When Rb3Ag3P2 (rubidium silver phosphide) (space group R-3m, No. 166) is calculated with strained cells' stresses (r2SCAN+rVV10), the longitudinal modulus CL as entered in AMSET is 44 GPa.
We ran r2SCAN meta-GGA on a (111)-oriented surface of Lu2ZnSe4 (lutetium zinc selenide) (space group Fd-3m, No. 227) and found that its E_surf is 0.7 J m-2.
When Rb2Sn3O7 (rubidium tin oxide) (space group Pnma, No. 62) (element: Rb) is calculated with r2SCAN, harmonic, the r2SCAN frequency of the lowest optical mode at Γ (negative values denote imaginary frequencies) is 36 cm⁻¹, the largest vibrational wavenumber at the Brillouin-zone centre (r2SCAN, LO shift omitted) is 755 cm⁻¹, the r2SCAN frequency of the softest cell-doubling mode (imaginary shown as negative) is 22 cm⁻¹, the wavenumber of the largest imaginary mode at the r²SCAN level (written as negative, 0 if absent) is 0 cm⁻¹, the maximum phonon frequency (r2SCAN) is 757 cm⁻¹ and the avg. phonon freq. (DFT, r2SCAN) is 320 cm⁻¹.
When KNb4O6 (space group P4/mmm) is calculated with G0W0 from r2SCAN, the quasiparticle band narrowing at the Fermi energy (G₀W₀ on top of r²SCAN) is -1 %, the width of the occupied bands in r²SCAN-based single-shot GW is 8.85 eV and the G0W0 quasiparticle weight at the Fermi level (r2SCAN starting point) is 0.667.
When La4BiSe3 (lanthanum bismuth selenide) (space group Pmmm, No. 47) is calculated with r2SCAN meta-GGA, the plasma energy ħω_p (r2SCAN) is 3.97 eV, the electrical resistivity of a square nanowire 8 nm wide at 300 K (r2SCAN) is 42.8 μΩ-cm, the r2SCAN electron-phonon resistivity at 77 K in the Ziman approximation is 7.55 μΩ-cm, the Drude momentum relaxation time at T = 300 K calculated with r²SCAN is 8.5 fs, the phonon-limited temperature coefficient of resistivity α (r2SCAN, 300 K) is 0.344 % per K and the electrical resistivity anisotropy ratio (max/min) is 1.69.
When Ca2Cu3Si5 (calcium copper silicide) (space group Ibam, No. 72) is calculated with r2SCAN meta-GGA, the calculated density is 4.23 g/cm³, the energy above the convex hull of competing phases is 52 meV per atom, the cohesive energy per atom is 4.27 eV/atom and the electronic DOS g(EF) is 0.23 per eV per atom.
When Li2PbHfF8 (lithium lead hafnium fluoride) (space group I-4, No. 82) (gap: HSE06, wavelength: 589, thickness: 500) is calculated with HSE06 (with r2SCAN's spin-orbit coupling added), the theoretical band gap with SOC is 6.58 eV and the theoretical direct–fundamental bandgap difference ΔEg with spin-orbit coupling (SOC) is 0.05 eV.
When zircon lutetium vanadate is calculated with a photodiode's simulation (drift-diffusion, with HSE06's gap and AMSET on r2SCAN's bands), the photodiode cut-off frequency is 1.17 GHz, the bandwidth-efficiency product is 1.17 GHz, the J_sat is 109.0 A/cm² and the QE at 193 nm is 100 %.